Calculated properties

junction between In0.3125Al0.6875As0.625P0.375 and Ge on Ge(110) by HSE06 + spin-orbit coupling (remark: this method failed a lab check: barrier for electrons) → conduction band offset (Ge relative to In0.3125Al0.6875As0.625P0.375) -0.060 eV
hexagonal LiO(11-20) grown on rhombohedral LiTaO3(11-20) by r²SCAN+rVV10 → work per unit area to separate the interface into two free surfaces 1.77 J m-2, shortest nearest-neighbour distance across the interface 1.74 Å, interfacial dipole -1.58 eV
monoclinic Ni3Sn4(20-1)/β-Li3Sb(111) interface by r²SCAN+rVV10 with HSE06 band edges (remark: this method failed a lab check: a barrier's change between two metals on one substrate) → Schottky barrier height for electrons 0.66 eV, Schottky barrier height for holes 0.37 eV
amorphous Pr0.9Sc0.1O1.5 on monolayer MoS2 by dielectric-dependent PBE0 (remark: a learned potential made the glass; this method failed its lab check; 4f levels left out) → computed insulator band gap 4.958 eV
Ni2P on Si(110) by r²SCAN with HSE06 band edges (remark: this method failed its lab check) → Schottky barrier height for electrons 0.54 eV, Schottky barrier height for holes 0.57 eV
cubic HfPdSn(110) grown on cubic Si(110) by r²SCAN+rVV10 → work per unit area to separate the interface into two free surfaces 2.66 J m-2, shortest nearest-neighbour distance across the interface 2.43 Å, interfacial dipole -0.66 eV
SiO2(amorphous)/HfO2(largely crystalline) with a layer of 75% Y–25% Ge mixed oxide by r2SCAN meta-GGA (remark: a learned potential made the glass) → V_t shift -0.322 V, increase in total thickness (Δd) 2.603 Å, per-cation energy referenced to the corresponding crystalline oxide -0.008 eV
hexagonal Ti3Se4(10-10) grown on orthorhombic RuB2(001) by r²SCAN+rVV10 → work per unit area to separate the interface into two free surfaces 2.18 J m-2, shortest nearest-neighbour distance across the interface 2.21 Å, contact potential difference Φ(Ti3Se4) − Φ(RuB2) 0.06 eV